| compound | space group | system | method | result | lab value |
|---|---|---|---|---|---|
| MgSn3 | Pm-3m | - | PBEsol | volume 25.0 Å³/atom | - |
| tetragonal TiNiTeO6 | P4_2nm, tetragonal | temperature: 300 | r²SCAN+U | share of the heat-carrying phonons' scattering that is by four-phonon collisions at 300 K by the Boltzmann equation in r2SCAN+U 2.9 %; free path beyond which half of the heat is carried at 300 K by the Boltzmann equation in r2SCAN+U 82.5 nm | - |
| Ti<sub>3</sub>N | R-3c, rhombohedral | - | r2SCAN | net moment 0.00 μB/atom | - |
| Mg<sub>2</sub>SrN<sub>2</sub> | P-3m1, trigonal | - | r²SCANh, of the electrons alone, at long wavelengths | birefringence 0.078; refractive index 2.254 | - |
| CoNiSi4 | R-3m | - | r2SCAN | density 5.04 g/cm³; energy above competing phases -26 meV/atom; cohesive energy 5.09 eV/atom; states at Fermi level 0.17 per eV per atom | - |
| NiAs-type manganese selenide | P6<sub>3</sub>/mmc, hexagonal | - | r2SCAN | energy of formation -0.93 eV/atom | MnSe (Fm-3m): formation enthalpy = -178 kJ/mol |
| BaSr4O5 | C2/m | - | BSE on r²SCAN | linear dichroism of the O K edge 0.84 Mb; depth of the O K edge's first peak under the conduction band by the Bethe-Salpeter equation -1.1 eV | - |
| SbTeS<sub>3</sub> | P2<sub>1</sub>/m, monoclinic | - | r²SCAN+rVV10 | energy of formation 0.00 eV/atom | - |
| Nb<sub>2</sub>Sr<sub>3</sub>O<sub>8</sub> | R-3, rhombohedral | - | r²SCAN+rVV10 | density 4.79 g/cm³; energy above competing phases 69 meV/atom; cohesive energy 6.44 eV/atom | - |
| ScPd5Te | P4/mmm | - | r²SCAN, intrinsic part, bands filled at 300 K | spin Hall conductivity in r2SCAN with the spin along its own flow 95 ħ/e S/cm; spin Hall conductivity in r2SCAN -30 ħ/e S/cm | - |
| chalcopyrite AgGaSe2 | I-42d | - | r²SCANh | computed band gap 1.46 eV | band gap = 1.83 eV |
| nitrosyl fluoride | P2<sub>1</sub>2<sub>1</sub>2<sub>1</sub>, orthorhombic | - | the Bethe-Salpeter equation for an X-ray absorption spectrum (on r²SCAN's bands) | cross-section at the first peak of the O K edge by the Bethe-Salpeter equation 4.99 Mb | - |
| GdVO4 | I41/amd | temperature: 300 | Boltzmann equation in the hybrid HSE06 | mean width of the phonons, as a share of their frequency, at 300 K by the Boltzmann equation in HSE06 1.91 % | - |
| olivine-type ScLiGeO<sub>4</sub> | - | (301) surface | r2SCAN | surface energy 1.23 J/m2 | - |
| Ba3Pd6In5 | Immm | - | isotropic Eliashberg theory in r²SCAN | superconducting temperature by isotropic Eliashberg theory 0.8 K | - |
| NbZr<sub>4</sub>C<sub>5</sub> | R-3m, rhombohedral | - | r2SCAN | spin polarisation of the current, negative for the minority spin 0.00 %; lowest plasma frequency of any direction 3.68 eV; highest plasma frequency of any direction 4.02 eV; resistivity times mean free path 18.5 10⁻¹⁶ Ω m²; resistivity times mean free path, along the best axis 17.3 10⁻¹⁶ Ω m²; resistivity times mean free path, along the worst axis 21.5 10⁻¹⁶ Ω m² | - |
| InMnBiO<sub>5</sub> | Pbam, orthorhombic | - | Boltzmann equation in r²SCAN+U | share of the lattice thermal conductivity that is tunnelling between modes at 300 K by the Boltzmann equation in r2SCAN+U 11.44 %; mean width of the phonons, as a share of their frequency, in r2SCAN+U at 300 K 2.1 % | - |
| SnPtSe | P2<sub>1</sub>3, cubic | - | HSE06 | computed band gap 0.77 eV | - |
| Bi<sub>4</sub>Sc<sub>5</sub>Te | I4/m, tetragonal | - | PBEsol | volume 25.8 Å³/atom | - |
| W<sub>6</sub>NdSe<sub>8</sub> | R-3, rhombohedral | - | r²SCAN+rVV10 | volume 20.7 Å³/atom | - |
| Zn<sub>3</sub>Mg<sub>2</sub>SeS<sub>4</sub> | Cmc2<sub>1</sub>, orthorhombic | - | r2SCAN | shear modulus 27 GPa; Young's modulus 72 GPa | - |
| Sc5O6 | C2/m | - | r2SCAN | density 4.20 g/cm³; energy above competing phases 75 meV/atom; cohesive energy 6.81 eV/atom; states at Fermi level 0.28 per eV per atom | - |
| alpha-Y2Si2O7 | P-1 | - | HSE06, with r²SCAN's spin-orbit correction | computed band gap in the photodiode 6.54 eV | - |
| TiMnCaNaSi<sub>2</sub>O<sub>8</sub>F | P2<sub>1</sub>/c, monoclinic | - | r²SCAN+U | shear modulus 66 GPa; Young's modulus 166 GPa | - |